Within HSE06, a lanthanum-for-zirconium substitution paired with the oxygen vacancy in ordered Hf0.5Zr0.5O2 [Pc, monoclinic] (an ordered alloy, in its lowest form at each charge) (remark: the supercell may bias an open shell's anisotropy; not checked against measurements) is found to have an ε(0/-1) − E_VBM at ΔV/V = -1.5% (hydrostatic) of 4.588 eV, an ε(0/-1) − E_VBM at ΔV/V = +1.5% (hydrostatic) of 4.548 eV, a Fermi level above E_V at which the stable charge state changes between 0 and -1, with -2% biaxial strain in the (001) plane of 4.618 eV, a Fermi level above E_V at which the stable charge state changes between 0 and -1, with +2% biaxial strain in the (001) plane of 4.533 eV, an ε(0/-1) − E_VBM under [100] uniaxial stress at -1% strain of 4.543 eV and an ε(0/-1) − E_VBM under [100] uniaxial stress at +1% strain of 4.587 eV.
Within HSE06, a scandium-for-hafnium substitution paired with the oxygen vacancy in ferroelectric orthorhombic HfO2 (in its lowest form at each charge) (remark: the supercell may bias an open shell's anisotropy; not checked against measurements) is found to have an ε(+1/0) − E_VBM at ΔV/V = -1.5% (hydrostatic) of 4.068 eV, an ε(+1/0) − E_VBM at ΔV/V = +1.5% (hydrostatic) of 4.111 eV, a Fermi level above E_V at which the stable charge state changes between +1 and 0, with -2% biaxial strain in the (001) plane of 4.066 eV, a Fermi level above E_V at which the stable charge state changes between +1 and 0, with +2% biaxial strain in the (001) plane of 4.104 eV, an ε(+1/0) − E_VBM under [100] uniaxial stress at -1% strain of 4.074 eV and an ε(+1/0) − E_VBM under [100] uniaxial stress at +1% strain of 4.104 eV.